Computed values

Y4SnSbN in Cmcm
functional: r2SCAN+rVV10
Fermi-level DOS including spin-orbit effects: 0.44 per eV per atom

MnIr3 in Pmmm, No. 47
functional: DFT-r2SCAN
Mn 3d partial density of states at the Fermi level per eV per Mn atom: 0.49
Ir 5d partial density of states at the Fermi level per eV per Ir atom: 0.73

Na2NiNpO6 in I4/mmm, No. 139
functional: r2SCAN+U
average nickel spin moment with its induced spin polarisation included: 1 Bohr magnetons

MgCoGa in Imma
functional: DFT-r2SCAN
bulk modulus B: 104 GPa

ZnZr4N2S in P-6m2
functional: DFT-r2SCAN
density of electronic states at εF: 0.30 per eV per atom

Rb2Ag2SnCl6 in C2/m, No. 12
functional: r2SCAN+SOC
spin splitting ΔEVB: 0.00 meV
linear spin-splitting coefficient for holes: 0.00 eV Å
energy separation of the spin-split conduction bands: 0.00 meV
k-linear conduction-band spin-splitting coefficient: 0.00 eV Å

MoN2 (molybdenum dinitride) in P-6m2, No. 187
functional: DFT-r2SCAN
average electron effective mass: 0.64 m₀

Sc2NiSe in Cmcm, No. 63
functional: DFT-r2SCAN
real part of the dielectric function at 633 nm: 3.5
imaginary part of the dielectric function at 633 nm: 11

CsNa2Be6(BO3)5 in C2
functional: DFT-r2SCAN
elastic modulus c46: 26.3 GPa

MnNi9Sn2 in P4/mmm
functional: DFT-r2SCAN
shortest Mn–Ni bond length: 2.50 angstrom
NN Ni–Ni separation: 2.50 angstrom
shortest Ni–Sn bond length: 2.59 angstrom

V4Rh5Sb5 in I-4, No. 82
functional: DFT-r2SCAN
V-site Vzz: 0.78 ×10²¹ V/m²
V quadrupolar asymmetry parameter ηQ: 0.52
V quadrupolar coupling constant CQ (absolute value): 0.979 MHz
maximum vanadium nuclear quadrupole resonance (NQR) frequency: 0.204 MHz

Ti4SnP2S in P-6m2, No. 187
functional: DFT-r2SCAN
unscreened free-carrier plasma energy ħω_p: 3.22 eV
lowest of the three principal unscreened plasma energies: 2.26 eV
ħω of the lowest plasmon: 19.25 eV
Q_LSP (−ε′/ε″) at 633 nm: 0.24
solar absorptance of an opaque sample: 44 %
T_lum (film thickness 10 nm): 31 %

Sc2FeRh in P4/mmm
functional: DFT-r2SCAN
crystallographic density Dx: 6.17 g cm⁻³

laurionite-type lead iodide hydroxide
functional: DFT-r2SCAN
formation energy per atom: -1.05 eV/atom

Ca5P4 in Cmce
functional: DFT-r2SCAN
electron mass parallel to the c-axis: 0.61 m₀
b-axis electron effective mass: 0.71 m₀
electron effective mass along a: 26 m₀

Na3Sr3Sb2As in P-62m
functional: DFT-r2SCAN
electronic band gap at the r2SCAN level without SOC: 1.59 eV

cubic cesium lead tribromide
functional: r2SCAN+rVV10
formation energy per atom: -1.46 eV/atom

La8Cu3O16 in P1, No. 1
functional: DFT-r2SCAN
K/G: 2.17
compressional wave velocity: 5.77 km/s
S-wave velocity VS: 3.08 km/s
average sound speed v_avg: 3.44 km/s
θD: 429 K
lower limit of lattice thermal conductivity: 1.2 W/m-K

Au6Zn3Ga in P21/m, No. 11
functional: DFT-r2SCAN
Au 5d partial density of states at the Fermi level per eV per Au atom: 0.068
Zn 3d partial density of states at the Fermi level per eV per Zn atom: 0.006
Ga 4s partial density of states at the Fermi level per eV per Ga atom: 0.14
Ga 4p partial density of states at the Fermi level per eV per Ga atom: 0.36

NaRu2O4 in Pnma
functional: DFT-r2SCAN
Na-site Vzz: -0.21 ×10²¹ V/m²
Na quadrupolar asymmetry parameter ηQ: 0.61
Na quadrupolar coupling constant CQ (absolute value): 0.538 MHz
maximum sodium nuclear quadrupole resonance (NQR) frequency: 0.285 MHz

TaNiSe5 in Cmcm, No. 63
functional: r2SCAN+rVV10
density of electronic states at εF: 0.21 per eV per atom

Y6MgSi2S14 in P3, No. 143
functional: DFT-HSE06
calculated smallest valence-to-conduction band separation at the same k-point: 3.18 eV
calculated band gap with SOC: 3.06 eV
measured: Y6MgSi2S14 (hexagonal, P63): band gap = 2.26 eV

NiGaS2 in R3m
functional: DFT-r2SCAN
formation energy per atom: -0.57 eV/atom

SrMg3(P2O7)2 in P21/c
functional: r2SCAN+SOC
spin splitting ΔEVB: 0.00 meV
linear spin-splitting coefficient for holes: 0.00 eV Å
energy separation of the spin-split conduction bands: 0.00 meV
k-linear conduction-band spin-splitting coefficient: 0.00 eV Å

KTi6S8 in P-3, No. 147
functional: DFT-r2SCAN
ε″ (interband, 0.5 eV): 34
ε″ (interband, 0.75 eV): 32
ε″ (interband, 1 eV): 37
ε″ (interband, 1.25 eV): 19
ε″ (interband, 1.5 eV): 11
ε″ (interband, 2 eV): 8.8

InSe2O5F in C2221, No. 20
functional: DFT-HSE06
calculated smallest valence-to-conduction band separation at the same k-point: 4.98 eV
calculated band gap with SOC: 4.78 eV

Ni2Zn3Si in Fd-3m
functional: DFT-r2SCAN
average Ni Bader charge: -0.52 e
average Zn Bader charge: 0.25 e
average Si Bader charge: 0.29 e

CeNi2P2 in I4/mmm, No. 139
functional: DFT-r2SCAN
Ni-site Vzz: 1.86 ×10²¹ V/m²
Ni quadrupolar asymmetry parameter ηQ: 0.01
Ni quadrupolar coupling constant CQ (absolute value): 7.28 MHz
maximum nickel nuclear quadrupole resonance (NQR) frequency: 3.64 MHz
P-site Vzz: 7.09 ×10²¹ V/m²
P quadrupolar asymmetry parameter ηQ: 0.00

Fe3Ni in P4/mmm, No. 123
functional: DFT-r2SCAN
site-resolved magnetic moment (Ni): 0.77 Bohr magnetons

Rb2KMn2F7 in I4/mmm
functional: r2SCAN+U
bulk modulus B: 52 GPa

PrP3O9·3H2O in P-6, No. 174
functional: DFT-r2SCAN
shortest H–O bond length: 0.97 angstrom
shortest P–O bond length: 1.49 angstrom
shortest Pr–O bond length: 2.51 angstrom

V6SiP in Pm-3, No. 200
functional: DFT-r2SCAN
remark: metallic, and in good metals electrons carry most of the heat
K/G: 2.07
compressional wave velocity: 7.63 km/s
S-wave velocity VS: 4.13 km/s
average sound speed v_avg: 4.61 km/s
θD: 592 K
lower limit of lattice thermal conductivity: 1.6 W/m-K